{"formula": "LaPdNi₃B", "sg": "P6/mmm, No. 191", "case": "Co substitutional on Ni (Co_{Ni}), sublattice concentration 1/18", "xc": "HSE", "ΔE_sub [eV]": 0.83}
{"formula": "Ga₂S₂Te", "sg": "I4₁md, No. 109", "case": "Au substitutional on Ga (Au_{Ga}), sublattice concentration 1/12", "xc": "r²SCAN", "ΔE_sub [eV]": 3.10}
{"formula": "wolframite-type scandium orthotantalate", "sg": "P2/c, No. 13", "case": "Ni substitutional on Ta (Ni_{Ta}), sublattice concentration 1/4", "xc": "GGA-PBEsol", "ΔE_sub [eV]": 10.31}
{"formula": "Ba₂Sr₃Ga₅Sn", "sg": "P6̄m2, No. 187", "case": "Sb substitutional on Sn (Sb_{Sn}), sublattice concentration 1/4", "xc": "r²SCAN+SOC", "remark": "doubtful: it includes the strain energy of another functional's geometry", "ΔE_sub [eV]": -0.93}
{"formula": "Mg3Pt12Au", "sg": "P4/mmm", "case": "Zn substituting for Mg (site 1 of 2), 1 in 6", "xc": "r²SCAN", "ΔE_sub [eV]": 1.05}
{"formula": "GeSi₁₁", "sg": "R3, No. 146", "case": "As substitutional on Ge (As_{Ge}), sublattice concentration 1/4", "xc": "HSE", "remark": "doubtful: it includes the strain energy of another functional's geometry", "ΔE_sub [eV]": 0.62}
{"formula": "TaSn2PtSe8", "sg": "P3m1", "case": "S substituting for Se (site 5 of 8), 1 in 32", "xc": "r²SCAN", "remark": "doubtful: it includes the strain energy of another functional's geometry", "ΔE_sub [eV]": 0.03}
{"formula": "BaCdOSe", "sg": "P6₃mc, No. 186", "case": "Al substitutional on Cd (Al_{Cd}), sublattice concentration 1/8", "xc": "r²SCAN+D4", "ΔE_sub [eV]": -0.65}
{"formula": "L12 TiIr3", "sg": "Pm-3m", "case": "Pd substituting for Ir, 1 in 24", "xc": "r²SCAN", "ΔE_sub [eV]": 0.37}
{"formula": "CsCdInP₂", "sg": "C2/m, No. 12", "case": "Se substitutional on P (Se_{P}) (3-fold site), sublattice concentration 1/12", "xc": "r²SCAN+D4+SOC", "remark": "doubtful", "ΔE_sub [eV]": -0.70}
{"formula": "MgNi4O8", "sg": "R-3m", "case": "Se substituting for O (3-fold site), 1 in 16", "xc": "SCAN", "remark": "not the ground state; doubtful: it includes the strain energy of another functional's geometry", "ΔE_sub [eV]": 1.61}
{"formula": "Zr₃Zn₃N", "sg": "Fd3̄m, No. 227", "case": "Ti substitutional on Zr (Ti_{Zr}), sublattice concentration 1/12", "xc": "r²SCAN", "ΔE_sub [eV]": 0.25}
{"formula": "RhPtNiGa", "sg": "F4̄3m, No. 216", "case": "Cu substitutional on Pt (Cu_{Pt}), sublattice concentration 1/8", "xc": "r²SCAN", "ΔE_sub [eV]": 0.42}
{"formula": "chalcopyrite ZnSnAs2", "sg": "I-42d", "case": "Ni substituting for Zn, 1 in 8", "xc": "LDA", "remark": "doubtful: it includes the strain energy of another functional's geometry", "ΔE_sub [eV]": 0.95}
{"formula": "PtPdAl", "sg": "Pnma", "case": "Si substituting for Al, 1 in 8", "xc": "SG4", "ΔE_sub [eV]": 0.38}
{"formula": "AgAlSnSe₄", "sg": "Imma, No. 74", "case": "P substitutional on Se (P_{Se}) (next to 1 Ag, 2 Al and 1 Sn), sublattice concentration 1/16", "xc": "r²SCAN", "ΔE_sub [eV]": 1.76}
{"formula": "ScHfSb", "sg": "P4/nmm, No. 129", "case": "Mg substitutional on Sc (Mg_{Sc}), sublattice concentration 1/8", "xc": "HSE", "ΔE_sub [eV]": 0.92}
{"formula": "ordered MoSe₁.₅Te₀.₅", "sg": "Pm, No. 6", "case": "W substitutional on Mo (W_{Mo}) (next to 2 Mo, 5 Se and 1 Te), sublattice concentration 1/8", "xc": "MS0", "remark": "doubtful: it includes the strain energy of another functional's geometry", "ΔE_sub [eV]": 0.37}
{"formula": "ZrRhAu", "sg": "I4mm, No. 107", "case": "Mn substitutional on Rh (Mn_{Rh}), sublattice concentration 1/9", "xc": "GGA-PBEsol", "ΔE_sub [eV]": 1.15}
{"formula": "A15 Nb3Si", "sg": "Pm-3n", "case": "Sb substituting for Nb, 1 in 24", "xc": "BEEF-vdW", "remark": "doubtful: it includes the strain energy of another functional's geometry", "ΔE_sub [eV]": 0.60}
{"formula": "MgCu2SiS2Se2", "sg": "C2", "case": "P substituting for S, 1 in 8", "xc": "PET-OMat-S (machine-learned potential)", "ΔE_sub [eV]": 1.20}
{"formula": "LaCoBN", "sg": "P4/nmm", "case": "Al substituting for B, 1 in 8", "xc": "HSE", "ΔE_sub [eV]": 1.26}
{"formula": "Ta₂NbCN₂", "sg": "P3m1, No. 156", "case": "B substitutional on N (B_{N}) (next to 6 Ta), sublattice concentration 1/8", "xc": "MACE-MPA-0 (machine-learned potential)", "ΔE_sub [eV]": 2.12}
{"formula": "Rb₂Sb₂Al₂O₇", "sg": "P3̄m1, No. 164", "case": "Cl substitutional on O (Cl_{O}) (5-fold site), sublattice concentration 1/14", "xc": "r²SCAN", "ΔE_sub [eV]": 2.85}
{"formula": "MgGeP2", "sg": "I-42d", "case": "Pt substituting for Mg, 1 in 8", "xc": "r²SCAN", "ΔE_sub [eV]": 1.25}
{"formula": "InGa5P3As3", "sg": "Pmm2", "case": "Sn substituting for As (site 1 of 2), 1 in 6", "xc": "PET-OMat-S+D3(BJ) (machine-learned potential)", "ΔE_sub [eV]": 1.41}
{"formula": "CdZnGeO₄", "sg": "Imma, No. 74", "case": "Hg substitutional on Zn (Hg_{Zn}), sublattice concentration 1/4", "xc": "HSE", "remark": "doubtful: it includes the strain energy of another functional's geometry", "ΔE_sub [eV]": 3.31}
{"formula": "La₅Ag", "sg": "P4/mmm, No. 123", "case": "Cd substitutional on Ag (Cd_{Ag}), sublattice concentration 1/4", "xc": "r²SCAN", "ΔE_sub [eV]": -0.18}
{"formula": "Zr₅TaSb₂", "sg": "C2/c, No. 15", "case": "P substitutional on Sb (P_{Sb}), sublattice concentration 1/8", "xc": "r²SCAN+SOC", "remark": "doubtful: it includes the strain energy of another functional's geometry", "ΔE_sub [eV]": -0.38}
{"formula": "GeSi₈C", "sg": "Imm2, No. 44", "case": "As substitutional on Si (As_{Si}) (site 5 of 8), sublattice concentration 1/40", "xc": "PET-OMat-S (machine-learned potential)", "ΔE_sub [eV]": 0.17}
{"formula": "Rb₃IrO₄", "sg": "I4/mmm, No. 139", "case": "Pt substitutional on Ir (Pt_{Ir}), sublattice concentration 1/4", "xc": "r²SCAN+D3(BJ)", "remark": "doubtful", "ΔE_sub [eV]": 1.25}
{"formula": "Ge", "sg": "P43212", "case": "Zn substituting for Ge (site 1 of 2), 1 in 48", "xc": "GGA-PBEsol", "ΔE_sub [eV]": 1.19}